Simulation summary

AlSi6CGe6 (P1, No. 1) (far pair) was studied in DFT-r2SCAN (remark: doubtful), where its binding energy Eb of the defect pair (negative for attraction) equals -0.089 eV. Fr6Ga8Sn (Cm, No. 8) (close pair) was studied in DFT-PBEsol, where its binding energy Eb of the defect pair (negative for attraction) equals 0.114 eV. Within DFT-r2SCAN, Ga3B15P16O2 (Cm, No. 8) (close pair) (remark: doubtful: the cells may differ in a second way, such as a distortion that only some of them made, so their differences needn't come from the stated change) is found to have a binding energy Eb of the defect pair (negative for attraction) of -1.980 eV. Within r²SCAN+rVV10, Cd4GaP7 (P1, No. 1) (middle pair) (remark: doubtful: it includes the strain energy of another functional's geometry) is found to have a binding energy Eb of the defect pair (negative for attraction) of -0.219 eV. Within BEEF-vdW, Cs7KCd4Pb4 (Cm, No. 8) (middle pair) (remark: doubtful: it includes the strain energy of another functional's geometry) is found to have a binding energy Eb of the defect pair (negative for attraction) of -0.017 eV. Within DFT-r2SCAN, Pb6SbSnS8 (P1, No. 1) (far pair) (remark: doubtful: it includes the strain energy of another functional's geometry) is found to have a binding energy Eb of the defect pair (negative for attraction) of -0.030 eV. Hf6Zn5CoN2 (R-3m) (far pair) was studied in DFT-HSE06 (remark: doubtful: it includes the strain energy of another functional's geometry), where its binding energy Eb of the defect pair (negative for attraction) equals -0.158 eV. Within r²SCAN+SOC, Ca10InHg5 (Cmmm) (close pair) (remark: doubtful: it includes the strain energy of another functional's geometry) is found to have a binding energy Eb of the defect pair (negative for attraction) of -0.053 eV.